{"compound": "rhodium monosilicide (110) surface", "space_group": "Pnma, orthorhombic", "system": "outer planes as cut: Si/Rh2/Si/Si at depths of 0.0/0.5/1.0/1.4 Å, axes: 5.6 × 3.1 × 6.4 Å", "method": "r2SCAN+rVV10//rev-vdW-DF2", "remark": "not checked against measurements", "vacuum work function [eV]": 4.7}
{"compound": "amorphous In-Zn oxide (In:Zn = 1:2)", "system": "In atom (with a share of the trapped electrons; neighbours O at 2.24, 2.32, 2.48 and 2.54 Å; H at 2.06 Å; nearest metal In at 2.82 Å; 2.06 Å from the defect) at an O vacancy holding one H (charge -1; as H on metal; the missing O was bonded to 1 In and 2 Zn; nearest metals Zn at 1.8 Å, Zn at 2.0 Å, In at 2.2 Å, In at 3.2 Å and Zn at 3.3 Å)", "method": "HSE06 ΔSCF on r2SCAN geometries", "remark": "not checked against measurements; a learned potential made the glass; it may ionize in a larger cell; metals trap two of the electrons, and in HSE06 such forms are almost never as stable as charge +1; without the cell's charged background, about 0.2 eV higher per unit of positive charge", "ΔBE(In 3d) relative to the In mean in the defect-free film [eV]": -0.08}
{"compound": "antiferrodistortive strontium titanium oxide", "system": "Cu_Ti center, charge -2, spin 1/2, about C1 symmetry, nucleus: Ti with 6 O at 1.86 to 2.06 Å, 3.84 Å from the atom with the most spin, mean of 2 alike", "method": "DFT-HSE06", "remark": "some of the distortion may be the host's own", "atomic spin population (Voronoi partitioning) [electrons]": 0.012, "atomic s spin population ρs (PAW sphere) [electrons]": 0.002, "p-projected spin magnetization within the atom's PAW sphere [electrons]": 0.003, "integrated d spin density inside the atomic PAW sphere [electrons]": 0.013}
{"compound": "indium gallium oxide (amorphous, 2 In per 1 Ga)", "system": "Ga atom (bonded to 4 O at 1.84 to 1.91 Å), pristine, quenched model 1", "method": "LAK on r2SCAN geometries", "remark": "such values missed their lab check; a learned potential made the glass", "nuclear quadrupole coupling constant C_Q of ⁷¹Ga [MHz]": 18.2}
{"compound": "BF₃/Ru(0001)", "method": "RPBE//rev-vdW-DF2", "remark": "the same calculation in rev-vdW-DF2 missed its lab check", "E_ads (negative if bound) [eV]": 0.11, "formation energy E_f with respect to gaseous HF, BH₃ and H₂ [eV]": -3.69}
{"compound": "reaction 3 IrCp(CO)2(g) + 10 SiH3Cl(g) → Ir3Si5(s) + 3 CpH(g) + 5 SiCl2(g) + 6 CO(g) + 27/2 H2(g)", "method": "optB88-vdW//rev-vdW-DF2", "remark": "this method missed its lab check, putting depositions too far uphill", "ΔEel for the reaction [eV]": 4.78, "ΔG_rxn (200 °C, each gas at 1 bar) [eV]": -4.60, "ΔG_rxn (300 °C, each gas at 1 bar) [eV]": -6.37, "ΔG_rxn (400 °C, each gas at 1 bar) [eV]": -8.15}
{"compound": "180° (100) wall between ferroelectric domains of Pca21 orthorhombic Hf₀.₅Zr₀.₅O₂", "system": "with the tetragonal pattern kept and the polar layers in register, cations ordered in planes that alternate along c, at -3% biaxial strain across the polar axis", "method": "LDA on r2SCAN+rVV10 geometries", "remark": "not checked against measurements; the cell's two walls differ", "domain wall energy [mJ/m²]": 281.1, "areal energy barrier for the whole domain wall to move by one step, oxygen not leaving its cation tetrahedron [mJ/m²]": 67.3}
{"compound": "H-transfer step from adsorbed BHOH to the Mo(110) surface, BHOH* → BOH* + H*", "method": "rev-vdW-DF2", "boron-hydrogen distance in the activated complex (bond being broken) [Å]": 1.71, "modulus of the imaginary harmonic frequency of the transition structure on a rigid slab [cm-1]": 500, "net atomic Bader charges summed over the adsorbate in the transition state [e]": -0.62, "ZPE difference between transition state and initial state [eV]": -0.09}
{"compound": "gas-phase reaction PtMe2(tmeda) → PtMe2 + tmeda", "system": "tmeda: tetramethylethylenediamine", "method": "a collision-limit estimate on ωB97M-V//PBE0-D3(BJ)", "remark": "not checked against measurements", "upper-bound log10 k(p→∞) at 200 °C, with k in s⁻¹": -3.5, "upper-bound log10 k(p→∞) at 300 °C, with k in s⁻¹": 0.6, "upper-bound log10 k(p→∞) at 400 °C, with k in s⁻¹": 3.5}
{"compound": "gaseous SnOBr2⁺", "system": "doublet, cation of: dibromooxotin", "method": "ωB97X-D3(BJ)", "d(Sn–O) [Å]": 1.935, "center–ligand internuclear distance R(Sn–Br) [Å]": 2.351, "θ_Br-Sn-Br [deg]": 127, "angle subtended at Sn by Br and O [deg]": 116}
{"compound": "an adlayer of atomic H on Rh(211)", "system": "1.07 nm² cell", "method": "RPBE//rev-vdW-DF2", "remark": "lies above a mixture of thinner and denser layers in rev-vdW-DF2", "adsorbate formation energy averaged over the layer, 15.0 nm⁻², with the chemical potential set by H₂(g) [eV]": -0.31}
{"compound": "gas-phase reaction Hf(CH3O)(MeCp)2(CH3) + cyclo[OSiH2OSiH2] → Hf(OSiH2OSiH2OCH3)(MeCp)2(CH3)", "system": "second reactant: a molecular model of a siloxane ring of two Si; surface modeled: silica", "method": "ωB97X-D3(BJ)", "reaction entropy ΔSr (298 K, 1 bar) [J/(mol K)]": -164.0, "zero-point energy correction to the reaction enthalpy [kJ mol⁻¹]": 6.3}
{"compound": "the reaction SiCl2I* → SiClI* + Cl* on Ru/Si-terminated CsCl-type RuSi(110)", "method": "r2SCAN+rVV10//rev-vdW-DF2", "remark": "not checked against measurements", "energy change of the surface reaction, each species adsorbed on its own [eV]": 0.72}
{"compound": "isolated neutral Zn–Ag atom pair", "system": "energetically lowest electronic state obtained", "method": "scalar-relativistic r2SCAN", "energy of the HOMO with the atoms 0.7 Å apart [eV]": -4.04, "energy of the HOMO with the atoms 0.8 Å apart [eV]": -4.67, "energy of the HOMO with the atoms 0.9 Å apart [eV]": -5.30, "energy of the HOMO with the atoms 1 Å apart [eV]": -5.19, "energy of the HOMO with the atoms 1.1 Å apart [eV]": -3.96, "energy of the HOMO with the atoms 1.2 Å apart [eV]": -3.81}
{"compound": "AbA-BcB-CaC-AcA stacked MoSe₂ homostructure of 4 layers", "system": "atomic planes listed from the bottom, A/B/C for anions and a/b/c for cations", "method": "HSE06 on r2SCAN+rVV10 geometries", "remark": "not checked against measurements", "Ev(Γ) vs. top-surface vacuum level [eV]": -5.469, "projected weight of the highest-energy valence band state on layer 1 from the bottom [%]": 6, "projected weight of the highest-energy valence band state on layer 2 from the bottom [%]": 33, "projected weight of the highest-energy valence band state on layer 3 from the bottom [%]": 48, "projected weight of the highest-energy valence band state on layer 4 from the bottom [%]": 14, "vacuum-aligned CBM at fractional position 0.56 along Γ→K (top-side vacuum reference) [eV]": -3.929}
{"compound": "clean Cu(111)", "system": "intact adsorbed trisilylamine, surface coverage 1.14 nm⁻²", "method": "r2SCAN on r2SCAN+rVV10 geometries", "adsorbate-modified work function [eV]": 4.16}
{"compound": "GaN (wurtzite), Mg content 12.5% and Zr content 12.5% of cation sites", "system": "zero stress, single Ga₃₆Mg₆Zr₆N₄₈ SQS, lowest-energy unconstrained switching path found, 48 f.u. reversed", "method": "r2SCAN+rVV10", "remark": "not checked against measurements", "ferroelectric switching barrier [meV per formula unit]": 87.7}
{"compound": "gas-phase dissociative ionization e⁻ + MeSO3H → SO2(OH)⁺ + CH3 + 2 e⁻", "system": "parent molecule: methanesulfonic acid", "method": "PBE0-D3(BJ)//ωB97X-D3(BJ)", "remark": "not checked against measurements", "thermochemical onset at 0 K [eV]": 12.84}
{"compound": "aq. H₂O₂ oxidation of InCl₂(H₂O)-AsH₂ (In-As bond, InAs cluster model)", "system": "extra explicit H2O: 3, etchant: 1 mol/L, reaction type: multistep oxidation", "method": "LC-ωPBE-D3(BJ)/SMD//B3LYP-D4", "remark": "this method missed its lab check; includes the metal's uptake of water; the metal may hold too few waters", "G_rel of the reactant complex (RC) at 25 °C, with the infinitely separated reactants set to zero [kJ mol⁻¹]": 14.2, "Gibbs energy of the first transition state relative to the separated reactants (As-O forms, O-O breaks and 3 H transfers, 25 °C) [kJ/mol]": 130.6, "Gibbs energy of the intermediate relative to the separated reactants (with the bond whole and no new group other than water on the metal after the oxidant has split, 25 °C) [kJ/mol]": -268.0, "Gibbs energy ΔG of the post-reactive complex relative to the reactants at infinite separation (25 °C) [kJ mol⁻¹]": -272.5}
{"compound": "single NH₃ molecule on suspended single-layer h-BN containing a one-ring, six-atom vacancy with 6 singly H-terminated edge atoms", "system": "chemisorbed", "method": "HSE06-D3(BJ) on r2SCAN+rVV10 geometries", "remark": "the molecule pulls one of the sheet's atoms from its place; one such state, which may not be the lowest", "calculated HOMO–LUMO gap at the Γ point in a periodic sheet of 72 atoms [eV]": 5.17}
{"compound": "am-Ga₂O₃", "system": "Ga atom (neighbours O at 1.89, 1.92, 2.09 and 2.09 Å; nearest metal Ga at 3.05 Å; 1.76 Å from the defect) with the most spin in its sphere at an O vacancy holding one H (charge 0; as H on metal; the missing O was bonded to 3 Ga; nearest metals Ga at 1.8 Å, Ga at 1.8 Å, Ga at 2.5 Å, Ga at 3.1 Å and Ga at 3.4 Å)", "method": "DFT-r2SCAN", "remark": "a learned potential made the glass; this form is never the stable one in HSE06", "s contribution to the local spin moment in the PAW sphere [electrons]": 0.137, "p-projected spin density integrated over the atomic PAW sphere [electrons]": 0.095, "d contribution to the atomic spin moment inside the PAW sphere [electrons]": 0.005}
{"compound": "diamond-cubic germanium", "system": "Cᵢ center, q = +1, S = 1/2, no scattering by free electrons or holes", "method": "r2SCAN + T-matrix and Boltzmann transport", "remark": "this method missed its lab check on dopants that give free carriers; leaves out scattering by the defect's spin or reorientation; rough, as its electronic state depends on the k-points", "defect concentration for a 10% reduction in lattice thermal conductivity at room temperature [cm⁻³]": 8.4e+18, "defect concentration for a 50% reduction in lattice thermal conductivity at room temperature [cm⁻³]": 1.5e+20}
{"compound": "hydroxylated anatase TiO2(001), with 4.7 terminal OH per nm², after replacing 4.7 OH per nm² by Cl", "system": "1.28 nm² cell", "method": "r2SCAN+rVV10", "HOMO level of the slab's upper half relative to vacuum [eV]": -7.91, "vacuum-referenced CBM projected on the upper half of the slab [eV]": -5.93}
{"compound": "vacuum-separated ZrO₂ (001) slab containing 6 cation layers and constructed from the monoclinic structure (space group P21/c)", "system": "27 Å² surface cell, 1 × (one O swapped for 2 Cl) on each of the top and bottom faces", "method": "PBEsol on r2SCAN+rVV10 geometries", "remark": "not checked against measurements", "E_surf (mean of both faces, relative to the crystal and free HCl and H2O at 0 K) [J/m^2]": 0.6, "energy with respect to the bulk monoclinic (P21/c) phase and isolated HCl and H₂O molecules at 0 K [meV per cation]": 167.3, "substitution energy per O replaced with 2 Cl, relative to the clean slab, with HCl as reactant and H₂O as by-product (negative if exothermic) [eV]": -1.588, "absolute vacuum-level difference between the two surfaces [eV]": 0.00}
{"compound": "hydroxylated MgO(111), with 13.1 bridging OH per nm²", "system": "band of the Mg-O stretch of OH bonded to three Mg (2 modes per cell) at the reacting site after the step O-H* + MoO2Cl2 → O-MoO2Cl* + HCl, lateral cell size 0.9 nm²", "method": "r2SCAN+rVV10", "remark": "not checked against measurements; the product may have lower forms; less sure, as it couples to atoms that were held", "IR band intensity per simulation cell (electric field along the surface normal) [km/mol]": 0.5}
{"compound": "adsorbed platinum cluster of 2 atoms on clean GaN(101̄0)", "system": "most stable configuration found, no reaction with the surface", "method": "DFT-PBEsol", "remark": "the same calculation in r2SCAN+rVV10 missed its lab check", "energy gain per atom on clustering of isolated adatoms (positive if clustering is favourable) [eV]": 0.30, "E_detach (one atom to an isolated adatom) [eV]": 0.60, "E_form per atom (vs. bulk metal) [eV]": 1.88}
{"compound": "H₃PO₄ attack on a Si(OH)₃-OSiH₃ cluster representing SiO₂ with Si–O bond rupture in aqueous medium", "system": "3 extra explicit H2O, [etchant] = 1 M, associative pathway", "method": "PBE0-D3(BJ)/SMD//B3LYP-D4", "remark": "this method missed its lab check", "effective activation Gibbs energy at 25 °C (maximum rise above the lowest preceding minimum, reactants included) [kJ mol⁻¹]": 68.3, "log10(k_Eyring/s⁻¹) per bond at 25 °C with 1 mol/L etchant": 0.8}
{"compound": "zincblende zinc(II) selenide", "system": "C_Zn center, at the chemical-potential limit giving the lowest formation energy, Δμ(C) = 0 eV, Δμ(Zn) = -1.7 eV (elemental references)", "method": "r2SCAN with HSE06 band edges", "remark": "an unsure finite-size correction; not checked against measurements", "energy of formation for net charge -3 with the electron chemical potential at the VBM [eV]": 11.65}
{"compound": "wet-chemical Si-H bond oxidation by aqueous H₂O₂ in a SiH₂(SiH₃)-H cluster representing silicon", "system": "oxidation by a one-step mechanism, 1 mol dm⁻³ etchant, 3 explicit water molecules added", "method": "LC-ωPBE-D3(BJ)/SMD//B3LYP-D4", "remark": "this method missed its lab check; the change with temperature is unreliable", "log10(k_Eyring/s⁻¹) per bond at 80 °C with 1 mol/L etchant": -12.7}
{"compound": "HF attack on a Ge(OH)₃-SiH₃ cluster representing SiGe with Ge–Si bond rupture in aqueous medium", "system": "3 extra explicit H2O, [etchant] = 1 M, associative pathway", "method": "r2SCAN-D4/SMD//B3LYP-D4", "remark": "this method missed its lab check; ωB97M-V's barriers for Ge and SiGe are far above those from measured etch rates", "effective activation Gibbs energy at 25 °C (maximum rise above the lowest preceding minimum, reactants included) [kJ mol⁻¹]": 158.6, "log10(k_Eyring/s⁻¹) per bond at 25 °C with 1 mol/L etchant": -15.0}
{"compound": "AlMe2Cl adsorbed on hydroxylated rutile SnO2(110), with 4.7 terminal OH and 4.7 bridging OH per nm²", "system": "coverage 0.78 per nm², intact", "method": "r2SCAN+rVV10", "remark": "at best metastable, as a reacted form is lower in r2SCAN+rVV10; a bond of the surface opens", "E_def(surface) [eV]": 0.93, "adsorbate contribution to the deformation energy [eV]": 0.78, "ΔE_int of the deformed adsorbate and slab [eV]": -3.58, "adsorption energy contribution from nonlocal vdW correlation [eV]": -0.40}
{"compound": "indium zinc oxide (amorphous, 1 In per 5 Zn)", "system": "In atom (bonded to 5 O; 2.91 Å from the defect) at interstitial H (charge +1; as a hydroxyl; nearest metals Zn at 2.3 Å, Zn at 2.4 Å, Zn at 2.4 Å, Zn at 2.5 Å and Zn at 2.9 Å)", "method": "DFT-r2SCAN", "remark": "not checked against measurements; a learned potential made the glass; includes a lasting rearrangement of the glass; without the cell's charged background, about 0.2 eV higher per unit of positive charge; with the core hole its sign may differ", "initial-state In 1s binding energy relative to the average for indium in the defect-free film [eV]": 0.26, "initial-state In 1s core-level shift (CLS) from the same atom's binding energy in the pristine structure [eV]": -0.19}